First-principles data

- tetragonal Ti$_{3}$VMn$_{4}$ (No. 123), neutral vanadium on the Mn site (8-fold site), supercell size: 32 atoms, reference: pure elements: PBEsol (remark: doubtful: the cells may be in different spin or electronic states, so their differences needn't come from the stated change) ΔE$_{f}$ 1.04 eV
- tetragonal CaNiRuGe$_{2}$ (No. 119): WC electronic density of states near the Fermi level (within about 0.4 eV) 0.449 states/eV per atom
- (10$\bar{1}$1)-oriented rhombohedral YBiO$_{3}$ surface (No. 148), 9.8 Å thick film: r2SCAN surface energy σ 0.86 J m-2
- monoclinic pentavanadium octasulfide (V$_{5}$S$_{8}$) (No. 12): optB88-vdW (remark: doubtful: the cells may be in different spin or electronic states, so their differences needn't come from the stated change) electronic density of states near the Fermi level (within about 0.4 eV) 0.747 states/eV per atom
- Ta2NbWRu2 (Cmmm, #65): PET-OMAD-S (machine-learned potential) ΔH$_{f}$ -0.26 eV/atom
- (010)-oriented monoclinic Mg$_{2}$Cd$_{3}$S$_{2}$Se$_{3}$ surface (No. 8), 8.4 Å thick film: HSE06 computed band gap 2.97 eV
- orthorhombic NbVO$_{4}$ (No. 63): PBEsol volume 12.6 Å^3/atom
- aluminium antimonide (AlSb), Al-site Hg ($\mathrm{Hg_{Al}}$), 1 of 27 replaced: r2SCAN substitution energy E$_{sub}$ 1.32 eV
- tetragonal Sr$_{2}$CaPd$_{4}$In$_{3}$ (No. 115), neutral In vacancy ($\mathrm{V_{In}}$) (5-fold site), supercell size: 30 atoms, reference: pure elements: PBEsol (remark: doubtful: it relaxed to a cell whose proportions differ from the given one's by over 8%) ΔE$_{f}$ 1.28 eV
- (001)-oriented tetragonal Ta$_{2}$Ru surface (No. 139), 4.8 Å thick film: r2SCAN mean nearest-neighbor separation 2.626 Å, extent of the slab's atomic coordinates along the surface normal 2.710 Å, shortest interatomic contact 2.626 Å
- Pb2CdI6 (P-31m), sheet, 2 layers: HSE06+D3 mean nearest-neighbor separation 3.072 Å, distance between the outermost atomic planes 10.73 Å, mean spacing of neighbouring layers 7.160 Å
- monoclinic NaCoNi$_{2}$O$_{6}$ (No. 12), O-site N ($\mathrm{N_{O}}$) (site 1 of 2), 1 of 30 replaced: HSE06 computed maximum gap around the Fermi energy 2.106 eV, computed occupied-unoccupied gap 2.106 eV, net μ$_{spin}$ per cell 1 μ_B, maximum atom-resolved spin moment 0.442 μ_B
- (11$\bar{2}$0)-oriented rhombohedral Sc$_{2}$AsTe surface (No. 166), 13.8 Å thick film: MS-B86bl (remark: doubtful: it includes the strain energy of another functional's geometry) surface energy σ 0.96 J m-2
- Ti2CrRh (P4/mmm), neutral Ti vacancy, 32-atom cell, from the pure elements: r2SCAN+rVV10 ΔE$_{f}$ 2.45 eV
- Ti4V3C3N4 (R3m): PBEsol+DMFT largest paramagnetic-state d-shell local moment at long times 0.613 μ_B, max. d-shell μ$_{inst}$ 1.854 μ_B
- Li3NbO4 (I-43m), N substituting for O (next to 3 Li and 3 Nb), 1 in 16: mTASK computed maximum gap around the Fermi energy 2.594 eV, computed occupied-unoccupied gap 1.671 eV
- MgScIr4Ga2 (P4/mmm): HSE06 ΔH$_{f}$ -0.83 eV/atom
- NiAs-type AlP (P63/mmc), neutral Al-on-P antisite, 72-atom cell, P-rich: r2SCAN (remark: doubtful) ΔE$_{f}$ 3.37 eV
- rhombohedral TeSe$_{2}$ (No. 166), isolated sheet, 1-layer slab: MGGAC EA 4.96 eV
- trigonal RhCu$_{2}$Al$_{3}$ (No. 164): r2SCAN volume 13.0 Å^3/atom
- YNiAl5 (P4/mmm): PBEsol electronic density of states near the Fermi level (within about 0.4 eV) 0.332 states/eV per atom
- Ba3Ag4Sn2 (C2/m): PBEsol Debye temperature from elastic constants 142.4 K
- triclinic Hf$_{2}$ZrTiS$_{8}$ (No. 1): r2SCAN+D3(BJ) a-axis length 7.191 Å, lattice constant b 7.187 Å, lattice constant c 12.17 Å
- IrCoCuAl, (110)-oriented slab, thickness ≈ 8 Å, Ga substituted for the outermost Al: r2SCAN computed band gap 0.00 eV
- In7P2Sb5 (Cm), neutral In vacancy (site 7 of 7), 42-atom cell: HISS (remark: doubtful: a hybrid seldom loses a moment, so this one has probably kept a false state from its start) computed occupied-unoccupied gap 0.000 eV, net μ$_{spin}$ per cell 0.000 μ_B, maximum atom-resolved spin moment 0.589 μ_B
- (101)-oriented tetragonal Rb$_{2}$NiBr$_{4}$Cl$_{2}$ surface (No. 139), 5.8 Å thick film: PBEsol computed band gap 0.38 eV
- cubic Au$_{4}$Sn$_{3}$ (No. 220), Sn-site Sb ($\mathrm{Sb_{Sn}}$), 1 of 12 replaced: rev-vdW-DF2 (remark: doubtful: it includes the strain energy of another functional's geometry) substitution energy E$_{sub}$ 0.32 eV
- ThCr2Si2-type BaRh2As2 (I4/mmm), Ru substituting for Rh, 25% Ru: r2SCAN a-axis length 4.078 Å, lattice constant c 12.91 Å, ⟨d$_{NN}$⟩ (dopant site, 4-fold coordination) 2.407 Å, change in average atomic volume 0.274 %
- tetragonal Ir$_{5}$In$_{2}$Sn$_{5}$ (No. 107), In-site Pb ($\mathrm{Pb_{In}}$), 1 of 6 replaced: r2SCAN a-axis length 8.602 Å, lattice constant c 6.492 Å, ⟨d$_{NN}$⟩ (dopant site, 10-fold coordination) 3.046 Å, change in average atomic volume 0.525 %
- CrWN2 (R3m), (11-20) surface, 4.3 Å film: vdW-DF-cx (remark: not the ground state; doubtful: it includes the strain energy of another functional's geometry) surface energy σ 2.84 J m-2
- orthorhombic SrAl$_{2}$Se$_{4}$ (No. 66), Al-site Sn ($\mathrm{Sn_{Al}}$), 1 of 16 replaced: LDA net μ$_{spin}$ per cell 1 μ_B, maximum atom-resolved spin moment 0.144 μ_B
- tetragonal Ti$_{3}$Pt$_{2}$Ga (No. 123), Ga-site Ge ($\mathrm{Ge_{Ga}}$), 1 of 4 replaced: r2SCAN substitution energy E$_{sub}$ 0.01 eV